DFT results

Task: estimate the DFT (r2SCAN) result for an O atom (bonded to 3 In; 3.67 Å from the defect) at an O vacancy holding two H (charge +2; as one H on metal and a hydroxyl; the missing O was bonded to 2 In, 1 Ga and 1 Zn; nearest metals Ga at 2.0 Å, In at 2.2 Å, Zn at 2.5 Å, In at 2.5 Å and Zn at 3.2 Å) in amorphous form of InGaZnO4 (remark: not checked against measurements; a learned potential made the glass; without the cell's charged background, about 0.2 eV higher per unit of positive charge; with the core hole its sign may differ).
Answer: initial-state O 1s binding energy relative to the average for oxygen in the defect-free film -0.19 eV and initial-state O 1s core-level binding energy shift relative to the same atom in the defect-free structure 0.12 eV